DFT results

Calculations on GaCsBrF₂ (Imm2) with PBE yield a mean electron mass of 0.91 m_e. With GLLB-SC, we obtain for ordered Hf₀.₂₅Ti₀.₇₅O₂ (Immm) (under biaxial strain of +2.25% in the (001) plane) (remark: doubtful) a mean electron mass of 1.09 m_e. Calculations on cubic perovskite TiCaO₃ with rSCAN yield a mean electron mass of 0.59 m_e. With PBEsol, we obtain for a sheet of GeO a mean electron mass of 0.64 m_e. With rVV10, we obtain for ordered Ga₀.₇₅Al₀.₂₅P (Cm) a mean electron mass of 0.12 m_e. With PBEsol, we obtain for Ti₂CaBaO₆ (Cmcm) a mean electron mass of 0.60 m_e. Calculations on SnHfSrBaO₆ (I4̄) with PBE yield a mean electron mass of 0.37 m_e. With vdW-DF-cx, we obtain for ordered Sc₀.₅Al₀.₅N (C2/m) (under biaxial strain of -1.6% in the (010) plane) a mean electron mass of 0.33 m_e.